We ran r2SCAN meta-GGA on Zr6GaN (space group R-3) (on the lattice of Ti6GaN) and found that its avg. NN distance rNN is 2.215 Å and its average distance from the Zr site to the atoms in its nearest-neighbour shell is 2.124 Å.